First-principles data

[r2SCAN-D4//ωB97X-D3(BJ)] splitting of a free SiF(NH₂) molecule into neutral Si(NH₂) and F fragments (remark: not checked against measurements): BDE at 0 K = 6.21 eV
[B2GP-PLYP-D3(BJ)//ωB97X-D3(BJ)] splitting of a free TiCl(NH₂)₃ molecule into neutral Ti(NH₂)₃ and Cl fragments (remark: not checked against measurements): BDE at 0 K = 4.63 eV
[B2GP-PLYP-D3(BJ)//ωB97X-D3(BJ)] the gas-phase dissociation SiCl2(OH)2 → SiCl2(OH) + OH (remark: not checked against measurements): BDE at 0 K = 5.60 eV
[B2GP-PLYP-D3(BJ)//ωB97X-D3(BJ)] loss of SH from V(SH)₂ to give V(SH) in the gas phase (remark: not checked against measurements): BDE at 0 K = 3.52 eV
[CCSD(T)//ωB97X-D3(BJ)] loss of OH from VO₂(OH) to give VO₂ in the gas phase (remark: not checked against measurements; some of this molecule's thresholds have a large triples correction): BDE at 0 K = 4.89 eV
[B2GP-PLYP-D3(BJ)//ωB97X-D3(BJ)] gas-phase dissociation GeCl2(py) → GeCl(py) + Cl, py: pyridine (remark: not checked against measurements): BDE at 0 K = 4.05 eV
[r2SCAN-D4//ωB97X-D3(BJ)] gas-phase dissociation AlMe3(OH2) → AlMe3 + H2O (remark: not checked against measurements): BDE at 0 K = 0.69 eV
[r2SCAN-D4//ωB97X-D3(BJ)] the gas-phase dissociation GeClBr3 → GeBr3 + Cl (remark: not checked against measurements): BDE at 0 K = 3.54 eV
[ωB97M-V//ωB97X-D3(BJ)] splitting of a free SnOCl₂ molecule into neutral SnCl₂ and O fragments (remark: not checked against measurements): BDE at 0 K = 2.18 eV
[ωB97M-V//ωB97X-D3(BJ)] splitting of a free BBrI molecule into neutral BBr and I fragments (remark: not checked against measurements): BDE at 0 K = 1.79 eV
[PBE0-D3(BJ)//ωB97X-D3(BJ)] the gas-phase dissociation C2N2 → CN + CN, parent molecule: cyanogen (remark: not checked against measurements): BDE at 0 K = 6.24 eV
[ωB97M-V//ωB97X-D3(BJ)] the gas-phase dissociation GeMe2(OH)2 → GeMe(OH)2 + CH3 (remark: not checked against measurements): BDE at 0 K = 3.42 eV
[PBE0-D3(BJ)//ωB97X-D3(BJ)] the gas-phase dissociation Ru(PhEt)(C4H6) → Ru(C4H6) + PhEt, PhEt: ethylbenzene, ligand: butadiene (remark: not checked against measurements): BDE at 0 K = 3.08 eV
[CCSD(T)//ωB97X-D3(BJ)] splitting of a free ZrHF₂ molecule into neutral ZrF₂ and H fragments (remark: not checked against measurements; a ground state's spin is unsure): BDE at 0 K = 3.25 eV
[ωB97M-V//ωB97X-D3(BJ)] loss of NO from Co(CO)(NO) to give Co(CO) in the gas phase (remark: not checked against measurements; spin-contaminated): BDE at 0 K = 1.89 eV
[r2SCAN-D4//ωB97X-D3(BJ)] the gas-phase dissociation SnH2I → SnHI + H (remark: not checked against measurements): BDE at 0 K = 1.71 eV
[ωB97M-V//ωB97X-D3(BJ)] the gas-phase dissociation ClNO → NO + Cl (remark: not checked against measurements): BDE at 0 K = 1.54 eV
[B2GP-PLYP-D3(BJ)//ωB97X-D3(BJ)] splitting of a free MoO₂Cl₂ molecule into neutral MoOCl₂ and O fragments (remark: not checked against measurements): BDE at 0 K = 6.41 eV
[ωB97M-V//ωB97X-D3(BJ)] splitting of a free HfOI molecule into neutral HfI and O fragments (remark: not checked against measurements): BDE at 0 K = 7.47 eV
[ωB97M-V//ωB97X-D3(BJ)] gas-phase dissociation TiCl(OEt) → TiCl + OEt (remark: not checked against measurements; unsure, as CCSD(T) disagrees; a structure keeps a stray imaginary mode): BDE at 0 K = 4.72 eV
[CCSD(T)//ωB97X-D3(BJ)] splitting of a free COBr₂ molecule into neutral CBr₂ and O fragments (remark: not checked against measurements): BDE at 0 K = 7.17 eV
[ωB97M-V//ωB97X-D3(BJ)] gas-phase dissociation BH(NMe2) → B(NMe2) + H (remark: not checked against measurements): BDE at 0 K = 2.86 eV
[r2SCAN-D4//ωB97X-D3(BJ)] gas-phase dissociation pyrrole → C4H4N (SMILES C1=C[N]C=C1) + H (remark: not checked against measurements): BDE at 0 K = 3.91 eV
[PBE0-D3(BJ)//ωB97X-D3(BJ)] the gas-phase dissociation NiPr2 → CH3CHNCH(CH3)2 + CH3, parent molecule: diisopropylaminyl radical (remark: not checked against measurements): BDE at 0 K = 0.89 eV
[CCSD(T)//ωB97X-D3(BJ)] splitting of a free GaHCl molecule into neutral GaCl and H fragments (remark: not checked against measurements): BDE at 0 K = 0.93 eV
[CCSD(T)//ωB97X-D3(BJ)] the gas-phase dissociation Rh(CO)(N2) → Rh(CO) + N2 (remark: not checked against measurements; some of this molecule's thresholds have a large triples correction): BDE at 0 K = 0.84 eV
[CCSD(T)//ωB97X-D3(BJ)] gas-phase dissociation ZnEtCl → ZnEt + Cl (remark: not checked against measurements): BDE at 0 K = 4.70 eV
[CCSD(T)//ωB97X-D3(BJ)] splitting of a free CHFClBr molecule into neutral CHFCl and Br fragments (remark: not checked against measurements): BDE at 0 K = 2.73 eV
[PBE0-D3(BJ)//ωB97X-D3(BJ)] gas-phase dissociation La(iPrCp) → La + iPrCp (remark: not checked against measurements; a ground state's spin is unsure; an atom's spin-orbit lowering may be too small): BDE at 0 K = 4.03 eV
[PBE0-D3(BJ)//ωB97X-D3(BJ)] loss of CO from W(CO)₄(PF₃) to give W(CO)₃(PF₃) in the gas phase (remark: not checked against measurements): BDE at 0 K = 2.09 eV
[r2SCAN-D4//ωB97X-D3(BJ)] splitting of a free SbH₂F molecule into neutral SbHF and H fragments (remark: not checked against measurements): BDE at 0 K = 2.67 eV
[ωB97M-V//ωB97X-D3(BJ)] gas-phase dissociation PGMEA → CH3OCH2C(CH3)OC(O)CH3 + H, parent molecule: 1-methoxy-2-propyl acetate (remark: not checked against measurements): BDE at 0 K = 4.16 eV